Task: estimate the ωB97X-D3(BJ) result for the gas-phase ligand exchange Hf(N(CH3)2)4 + AlH(CH3)2 → HfH(N(CH3)2)3 + Al(N(CH3)2)(CH3)2.
Answer: reaction entropy ΔSr (298 K, 1 bar) -15.7 J/(mol K) and reaction zero-point energy change ΔE_ZPE 6.0 kJ mol⁻¹

Task: estimate the r2SCAN with HSE06 band edges result for Se_{O} in antiferroelectric lead zirconate (4f site with 2 Zr neighbours at an average 2.05 Å, optimal growth limit for this defect, μ_Se = -0.32 eV and μ_O = -1.47 eV relative to the elemental phases) (remark: a lower state may be missing; not checked against measurements).
Answer: defect formation energy of the +5 charge state for EF at the valence band edge -2.28 eV, defect formation energy of the +4 charge state for EF at the valence band edge -0.96 eV, defect formation energy of the +3 charge state for EF at the valence band edge 0.32 eV, defect formation energy of the +2 charge state for EF at the valence band edge 0.95 eV, defect formation energy of the 0 charge state for EF at the valence band edge 2.98 eV and defect formation energy of the -2 charge state for EF at the valence band edge 10.26 eV

Q: What does r2SCAN-D4/SMD//B3LYP-D4 give for the aqueous oxidation of the Ge-Ge bond of Ge(GeH3)2(OH)-GeH3 (a cluster model of germanium) by ClO⁻ (3 further explicit waters, etchant at 1 mol/L, one-step oxidation) (remark: this method missed its lab check; the change with temperature is unreliable; only the oxidant's O transfer was searched, and its Cl transfer may be much faster; ωB97M-V's barriers for Ge and SiGe are far above those from measured etch rates)?
A: The log10 of the per-bond transition state theory rate in s⁻¹ at 80 °C in 1 M etchant is 2.2.

Q: What does r2SCAN give for titanium dioxide (No. 136) (rutile type, shear system (110)[001], other stress components held at zero) (remark: this method missed its lab check; in r2SCAN an instability sets in before the peak)?
A: The theoretical shear strength at the first true-stress peak is 23.2 GPa and the normalized ideal shear strength τ_max/G is 0.181.

Q: What does HSE06 ΔSCF give for an N atom (bonded to 3 Si at 1.71 to 1.77 Å; 5.1 Å from the defect's centre; 3.9 Å into the amorphous Si3N4 from the interface at the metal face (0001) of Al0.25Ga0.75N) at an N vacancy (charge +1; 1.2 Å into the amorphous Si3N4 from the interface at the metal face (0001) of Al0.25Ga0.75N) in a stack of Al0.25Ga0.75N capped with Si3N4 on its polar surfaces (remark: atoms' shifts narrowly missed their lab check; one small model of the interface; includes this model's interface dipole)?
A: The N 1s binding energy shift referenced to the average in the interior of defect-free Al0.25Ga0.75N is 0.42 eV.

Task: estimate the HSE06 on r2SCAN geometries result for an O atom (of a hydroxyl; neighbours Ga at 1.83 Å (which has 4 O), Ga at 1.92 Å (3 O); H at 1.054 Å; 1.05 Å from the defect) at interstitial H (charge -1; as a hydroxyl; nearest metals Ga at 2.3 Å, Ga at 2.4 Å, Ga at 2.6 Å, Ga at 2.7 Å and Zn at 3.1 Å) in amorphous Ga-Zn oxide (Ga:Zn = 5:1) (remark: such values missed their lab check; a learned potential made the glass; metals trap two of the electrons).
Answer: ¹⁷O C_Q 6.10 MHz and quadrupolar asymmetry parameter ηQ 0.46

Task: estimate the r2SCAN+rVV10 on rev-vdW-DF2 geometries result for an ordered monolayer of the thiol C7H8S (R-SH → RS* + ½ H2, R = benzyl) on clean Mo(110) (remark: not checked against measurements; a small difference, which magnifies errors).
Answer: grafting energy per additional molecule between grafting densities of 3.58 and 4.09 nm⁻² (negative = favourable) -2.6 eV and grafting energy per additional molecule between grafting densities of 4.09 and 4.77 nm⁻² (negative = favourable) -2.1 eV

Task: estimate the G0W0@ωB97X-D3(BJ)//ωB97X-D3(BJ) result for gaseous Ni(EtCp)F (name: (ethylcyclopentadienyl)fluoronickel) (remark: not checked against measurements).
Answer: BE of occupied level 31 (levels counted from the highest, degeneracies grouped) 14.9 eV, BE of occupied level 32 (levels counted from the highest, degeneracies grouped) 15.0 eV, BE of occupied level 33 (levels counted from the highest, degeneracies grouped) 15.7 eV, BE of occupied level 34 (levels counted from the highest, degeneracies grouped) 15.7 eV, BE of occupied level 35 (levels counted from the highest, degeneracies grouped) 17.3 eV and BE of occupied level 36 (levels counted from the highest, degeneracies grouped) 18.4 eV

Task: estimate the r2SCAN+rVV10 result for a shorted FeCAP made of (001)-oriented Pca21 Hf0.5Zr0.5O2 and Mo(110) electrodes (8 cation planes thick, ordered alloy, bcc Mo strained to fit the film, single domain, polarization counted from cubic fluorite, with Ge in place of all the outermost cations at its top interface, polarized away from the top interface, planes counted from the interface that the polarization points away from) (remark: not checked against measurements; an interface reacted; the film became distorted at an interface).
Answer: layer-projected DOS at the Fermi energy, cation layer 1 0.044 per eV per cation, layer-projected DOS at the Fermi energy, cation layer 2 0.0035 per eV per cation, layer-projected DOS at the Fermi energy, cation layer 3 0.00043 per eV per cation, layer-projected DOS at the Fermi energy, cation layer 4 3e-05 per eV per cation, layer-projected DOS at the Fermi energy, cation layer 5 3.9e-05 per eV per cation and layer-projected DOS at the Fermi energy, cation layer 6 0.00055 per eV per cation

Q: What does DD-r2SCAN give for the P_{Si}–O_{i} pair in α-quartz silica (No. 154) (total magnetization (μB): 0 for q = +1, 1 for q = 0, metastable minimum for q = 0) (remark: a lower electronic state was found; one vibration describes it poorly; such barriers missed their lab check, and real ones can be far lower)?
A: The electron capture barrier from Marcus theory (initial charge state +1) is 0.07 eV, the classical h⁺ capture barrier (CCD curve crossing, q_initial = 0) is 0.02 eV and the Marcus barrier for hole capture in charge state 0 is 0.04 eV.

Task: estimate the r2SCAN+rVV10 result for Er at the In position in InSb.
Answer: erbium Bader net charge at a total defect charge of 0 1.62 e

Task: estimate the optB86b-vdW on r2SCAN geometries result for In_{Al} in rhodium aluminide (No. 221) (Δμi ≤ 0 and vacancy E_f ≥ 0 as the only bounds on the rich limits, no limits from other compounds) (remark: not checked against measurements).
Answer: dissolution energy of In from bulk In (Rh-rich) -0.09 eV and dissolution energy of In from bulk In (Al-rich) 1.64 eV

Q: What does r2SCAN+rVV10 give for the reaction In-O + H2 → In-H + H-O of one molecule with one In-O bond in amorphous InGaZnO4 (at one 2.26 Å bond picked as typical, with the attacked In bonded to 6 O, and the leaving O to 2 Zn and 2 In at angles of 90°, 99° and 132° to the bond) (remark: a learned potential made the glass; other bonds change too; reducing the cations instead may be far more favourable)?
A: The ZPE correction to the reaction energy (from the gas-phase molecule and pristine glass) is 0.24 eV.

Q: What does HISS give for the H_{i}–H_{i} pair in beta-silicon nitride (net spin moment: 0 μB for charge +2, 1 μB for charge +1) (remark: one charge is never the lowest (negative U); the pair isn't bound at some charges; this method missed its lab check)?
A: The (2+/1+) level relative to the valence band maximum is 4.47 eV and the (2+/1+) level's depth below the conduction band minimum is 2.15 eV.

Q: What does r2SCAN-D4/SMD//B3LYP-D4 give for OH⁻-induced rupture of the Si–F bond of Si(OH)3-F in aqueous media (6 additional explicit water molecules, 1 M etchant, associative pathway, not the lowest path found) (remark: this method missed its lab check)?
A: The Gibbs free energy barrier at 25 °C (largest rise from the reactants or any preceding minimum) is 54.9 kJ mol⁻¹.

Q: What does HSE06 ΔSCF on r2SCAN+rVV10 geometries give for a surface Al atom (bonded to 3 O, and to N of the adsorbate; 0.2 Å below the adsorbate-free surface's top heavy atom) beside intact adsorbed aniline on clean surface of Al2O3 in the amorphous phase (adsorbed at an areal density of 0.90/nm²) (remark: one small patch, and a learned potential made the glass)?
A: The Al 2p3/2 binding energy shift relative to the substrate peak is -0.67 eV.

Task: estimate the r2SCAN+rVV10 result for planar-constrained hexagonal h-GaN with 8.33% of the cations replaced by Zn and 8.33% by Ti (-2% biaxial strain relative to the wurtzite phase's (0001) plane, one Ga40Zn4Ti4N48 SQS cell).
Answer: effective coordination of Ga atoms 3.0, mean bond length at Ga sites 1.820 Å, effective coordination of Zn atoms 3.0, mean bond length at Zn sites 1.863 Å, effective coordination of Ti atoms 3.5 and mean bond length at Ti sites 1.866 Å

Q: What does binary-encounter-Bethe (BEB) theory on G0W0 levels//ωB97X-D3(BJ) give for gaseous Sc(OMe)2 (name: dimethoxoscandium) (remark: not checked against measurements)?
A: The total electron impact ionisation cross-section at 8 eV is 0.576 Å², the total electron impact ionisation cross-section at 10 eV is 1.03 Å², the total electron impact ionisation cross-section at 12 eV is 1.94 Å², the total electron impact ionisation cross-section at 15 eV is 3.36 Å², the total electron impact ionisation cross-section at 20 eV is 6.34 Å² and the total electron impact ionisation cross-section at 30 eV is 10.4 Å².

Q: What does HISS give for the Hf_{Ga}–Vac_{O} pair in beta-gallium oxide (Ga site: 6-fold O coordination, mean distance 2.00 Å, O site: 3-fold Ga coordination, mean distance 1.87 Å, net moment 1 μB (q = +2) and 0 μB (q = +1), metastable geometry for q = +2) (remark: one charge is never the lowest (negative U); the pair isn't bound at some charges; such values missed their lab check)?
A: The vertical emission energy for recombination of a conduction band electron with the defect in charge state +2 is 1.56 eV and the vertical photoionization energy for electron emission from charge state +1 is 4.66 eV.

Q: What does PBEsol on HSE06 geometries give for the Lu_{Hf}–W_{Hf} pair in monoclinic hafnium oxide (charge 0, spin 1/2, about C1 symmetry, nucleus: W with 7 O at 1.92 to 2.22 Å, part of the defect and with the most spin) (remark: transition-metal guests' couplings missed their lab check; much of the isotropic part may be the PAW potential's error; the PAW potential made test molecules' isotropic parts too large; the orbital term is left out, and may be large; the isotropic part lacks core polarization)?
A: The ¹⁸³W Fermi contact coupling a_iso is -111 MHz.

Q: What does harmonic transition-state theory on optB88-vdW//rev-vdW-DF2 give for the reaction IrCp(CO)2* → Ir(cyclo[CCHCHCHCH])(CO)2* + H* on Ir(100) (remark: the same calculation in rev-vdW-DF2 missed its lab check on barriers; it probably has a faster way to split)?
A: The reactive sticking coefficient at 300 °C (log10) is 0.0.

Q: What does PBEsol give for S diffusing along the (10-11)[1-210] STGB of hcp Ru (remark: the same calculation in r2SCAN missed its lab check)?
A: The activation energy Q for diffusion parallel to [1-210], incl. any defect formation is 2.41 eV, the activation energy Q for diffusion parallel to [10-1-2], incl. any defect formation is 3.96 eV, the minimum activation energy over directions, referenced to bulk diffusion is -0.82 eV and the difference between grain-boundary and bulk activation energies plus segregation energy (lowest-barrier direction) is -1.93 eV.

Task: estimate the r2SCAN result for polar orthorhombic (Pca21) ZrO2 ((011) thin film, +1% biaxial misfit strain, collective polarization reversal with the roles of the polar and spacer layers interchanged) (remark: the same calculation in r2SCAN+rVV10 missed its lab check; real films switch at far lower fields).
Answer: theoretical intrinsic coercivity from the steepest slope of the polarization-reversal path, forward 10.0 MV/cm and intrinsic coercive field from max. dE/dP along the path, backward switching 9.7 MV/cm

Task: estimate the r2SCAN with HSE06 band edges result for Pd_{Ga} in ordered Ga0.25Al0.75P (No. 215) (atomically ordered alloy, each species in equilibrium with its pure elemental phase) (remark: not checked against measurements).
Answer: defect formation energy E^f for a mid-gap Fermi level 2.40 eV and favored charge state for the Fermi level at the gap center -1 e